DFT results

* reaction Si2H6* → 2 SiH3* on Si-terminated CoSi2(111) precovered with 16.1 Si per nm², surface cell area 1.12 nm²: RPBE//rev-vdW-DF2 (remark: not checked against measurements) reaction energy with each species adsorbed separately -1.07 eV
* clean Ru(0001) surface, reaction [C6H15O3Si]* + HfI4 → I* + [C6H15O3Si]HfI3* at a full inhibitor layer of trimethoxy(propyl)silane (bound by Si(nPr)(OMe)3 → SiC6H15O3* + ½ H2; 1.9 per nm²), A = 1.57 nm², P = 10 Pa: transition-state theory on optB88-vdW//r2SCAN+rVV10 (remark: not checked against measurements; from a constrained structure, not a true saddle; the top may be a constrained point on the way into the layer; with estimated vibrations) log10 of the forward rate constant from the adsorbed state (s⁻¹) at 250 °C 11.4
* gas-phase dissociative ionization e⁻ + SiH2(OSiMe3) → SiH2⁺ + OSiMe3 + 2 e⁻: CCSD(T)//ωB97X-D3(BJ) (remark: not checked against measurements) thermochemical onset at 0 K 13.64 eV
* gaseous Ga(iPr-fmd), iPr-fmd: N,N'-diisopropylformamidinato: ωB97M-V//PBE0-D3(BJ) ground-spin-state multiplicity 1
* amorphous multicomponent oxide with In, Ga and Zn cations in a mole ratio of 5:1:3, O atom (bonded to 2 In and 2 Zn; 3.88 Å from the defect) at interstitial H (charge +1; as a hydroxyl; nearest metals Zn at 2.4 Å, In at 2.7 Å, Ga at 2.8 Å, In at 2.8 Å and Zn at 3.0 Å): r2SCAN meta-GGA (remark: such values missed their lab check; a learned potential made the glass) C_Q(¹⁷O) 2.15 MHz, η_Q 0.89
* reduced-density amorphous InGaZnO₄ (ρ = 5.53 g cm⁻³), In atom (neighbours O at 1.97, 2.01, 2.07 and 2.20 Å; nearest metal Ga at 2.75 Å; 3.32 Å from the defect) at an O vacancy (charge +2; the missing O was bonded to 2 In and 1 Zn; nearest metals Zn at 2.8 Å, In at 2.9 Å, Zn at 3.2 Å, In at 3.3 Å and Ga at 3.6 Å): r2SCAN ΔSCF (remark: not checked against measurements; a learned potential made the glass; without the cell's charged background, about 0.2 eV higher per unit of positive charge) In 3d core-level binding energy shift relative to the In average in the defect-free film 0.20 eV
* unsupported (100) nanosheet comprising 6 cationic layers of orthorhombic Pca21-Hf₀.₅Zr₀.₅O₂, polar axis c, Hf and Zr in alternate planes, 1×2 cell, bare, doped with 1 Sr for Hf and 1 O vacancy per 51 Å² cell, dopants in the middle layers: one-shot HSE06 on r2SCAN+rVV10 orbitals and geometries (remark: not checked against measurements) E_sol (from rock-salt SrO, releasing m-HfO₂) 1.171 eV per Sr
* aqueous cleavage of the Si-C bond of SiF-CH2 at a corner of the cage Si4(CH2)6, whose other corners bear H (a cluster model of SiC) by HF, 3 additional explicit H₂O, etchant at 1 mol L⁻¹, associative reaction path: ωB97M-V/C-PCM//B3LYP-D4 (remark: this method missed its lab check) Gibbs energy of activation at 25 °C taken as the largest increase from the reactants or any preceding minimum 182.4 kJ/mol, log10 of the Eyring rate constant per bond (s⁻¹) at 25 °C and 1 M etchant -19.2
* cluster of 6 Ru atoms on a WS₂ monolayer, lowest-energy isomer identified, without surface reaction: DFT (PBEsol) (remark: the same calculation in r2SCAN+rVV10 missed its lab check; rests on an intact structure that is metastable against reacting with the surface; its magnetic state differs between methods) dissociation energy into adsorbed 4-atom and 2-atom clusters 2.77 eV
* S/Mo(110) with 7.2 S atoms nm⁻² adsorbed on the originally clean surface, 0.84 nm² surface cell: r2SCAN+rVV10 (remark: this method missed its lab check on level shifts) work function Φ 5.17 eV, Φ(modified) − Φ(unmodified) 0.51 eV
* surface-fluorinated monoclinic ZrO₂(1̄11) (F coverage: 18.0 atoms/nm²), reaction Zr* + F* + HBr(g) → ZrBr* + HF(g) at a top Zr atom (originally bonded to already come out onto the surface, 6.4 Å from its site, and has 6 F), with surface reconstruction, 1.33 nm² surface cell: RPBE//r2SCAN+rVV10 (remark: not checked against measurements; a state may be metastable; the surface has many rebuilt forms, and lower ones may exist; the surface is metastable, as it has a lower form) ligand-uptake reaction energy 0.35 eV
* the gas-phase dissociative electron attachment e⁻ + SiHCl2Br → SiCl2Br + H⁻: CCSD(T)//ωB97X-D3(BJ) (remark: not checked against measurements) thermochemical onset at 0 K 3.16 eV
* InGaZnO4 (R3m) with Zr on 11.1% of the In sites (1.4×10²¹ cm⁻³), crystal with Ga and Zn in separate layers, periodic array of neutral dopants, at the undoped r2SCAN lattice, no spin-orbit coupling: HSE06 on r2SCAN geometries (remark: not checked against measurements) VBM shift upon doping, with host-core alignment -0.004 eV, spectral weight retained by the valence band edge 98 %, fraction of the valence band edge state on zirconium 0.0 %, CBM shift upon doping, with host-core alignment -0.063 eV, remaining spectral weight at the bottom of the conduction band 97 %, Zr contribution to the conduction band minimum 0.7 %
* TiAl (space group P4/mmm), O migration by the interstitial mechanism: r2SCAN meta-GGA (remark: not checked against measurements; run without spin, though r2SCAN would give the crystal moments; a lower path may have been missed; reaching this path from the most stable site may cost more) energy barrier to diffusion parallel to the (001) plane uncorrected for zero-point vibrations 1.33 eV, E_m in the (001) plane (incl. ZPE) 1.29 eV
* B4 ZnO, hydrogen-vacancy pair (Hᵢ–V_{O}), net spin moment: 0 μB for charge +3, 1 μB for charge +2, metastable defect configuration for charge +3: HISS (remark: one charge is never the lowest (negative U); the pair isn't bound at some charges; one vibration describes it poorly; such barriers missed their lab check, and real ones can be far lower) E_b,p (classical, CC diagram, q = +2 before capture) 0.06 eV
* W_Ti in TiSi₂(111) (C54 phase, Si-terminated, site depth 4.7 Å), axis convention a < b < c: r2SCAN+rVV10 on rescaled rev-vdW-DF2 geometries (remark: the same calculation in rev-vdW-DF2 missed its lab check on pure metals; the clean surface is partly reconstructed) substitution energy of W for Ti relative to bulk W and bulk Ti 0.82 eV
* the aqueous cleavage of the Si-O bond of Si(OCH3)2(CH2OC(O)(C(CH3)(=CH2)))-OCH3 by acid hydrolysis with H3O⁺, 3 further explicit waters, etchant at 1 mol/L, associative path: ωB97M-V/C-PCM//B3LYP-D4 (remark: this method missed its lab check; probably too high, as the hydronium must stay beside the bond) Gibbs energy of activation at 25 °C taken as the largest increase from the reactants or any preceding minimum 64.9 kJ/mol, log10 of the Eyring rate constant per bond (s⁻¹) at 25 °C and 1 M etchant 1.4
* interstitial O near the interface of amorphous HfO2 on amorphous SiO2, 1.8 Å into the amorphous HfO2 from interface 2, bonded to 4 Hf at charge +2, bonded to 2 Hf + 1 Si at charge -2: HSE06 hybrid DFT (remark: one site in one model; the defect moves or rebonds away from this site; this method missed its lab check) isotropic HFCC (17O) of the atom with the largest spin population, charge state -1 -64.4 MHz
* wurtzite ZnO co-doped with Na (4.17% of cation sites) and Sc (4.17% of cation sites), relaxed lattice parameters and positions (zero stress), one Zn₄₄Na₂Sc₂O₄₈ SQS, no configurational averaging: DFT-LDA (remark: not checked against measurements) thickness-extensional coupling factor squared, k_t² 9.5 %
* hexagonal SiC (space group P6₃mc, #186), (0001) cleavage through a layer of interstitial H, 4H polytype, H coverage 12.2 nm⁻² (1 per primitive surface cell), charge-neutral cell, cleaved between atomic planes spaced 1.89 Å apart, one face Si-terminated and the other C-terminated: PBEsol on rescaled r2SCAN geometries (remark: not checked against measurements; the guests by themselves already part the crystal) critical stress σ_c for rigid cleavage, estimated at the r²SCAN peak-stress opening 0.52 GPa, peak traction change Δσ_max/σ_max,0 relative to the pure crystal (estimated at the r²SCAN peak opening) -99.1 %
* reaction GeCl₃Br(g) + e⁻ → GeCl₃⁻(g) + Br(g): B2GP-PLYP-D3(BJ)//ωB97X-D3(BJ) (remark: not checked against measurements) thermochemical onset at 0 K -0.61 eV
* RuAl (space group Pm-3m), free-standing 0.96 nm diameter [111] nanowire, 28 atoms per repeat, as Al14Ru14: r2SCAN meta-GGA (remark: magnetic here, unlike the bulk, perhaps spuriously; functionals differ widely on its moments) electronic density of states at the Fermi energy, N(E_F) 0.712 states/(eV atom)
* indium gallium oxide (amorphous, 3 In per 1 Ga), In atom (bonded to 5 O at 2.02 to 2.25 Å), undefected host, quenched structure no. 3: r2SCAN with semicore states (remark: such values missed their lab check, which had only other elements; a learned potential made the glass; the sign means little, as η is near 1) C_Q (e²qQ/h) of ¹¹⁵In 284 MHz
* TiN(001)/a-HfO₂/TiN(001) (+5.2 O/nm²), O atom (bonded to 1 Ti at 1.74 Å and 1 Hf at 2.12 Å with an angle of 151°; 1.7 Å from the defect's centre; 1.9 Å into the amorphous HfO2 from the electrode's outer plane) at a Ti vacancy (in the electrode's outer plane) in a stack: LAK ΔSCF on r2SCAN geometries (remark: atoms' shifts narrowly missed their lab check; one small model of the interface; the stack has a lower, rebuilt form; atoms move off their sites) XPS binding-energy shift of O 1s from the same atom's defect-free value -0.05 eV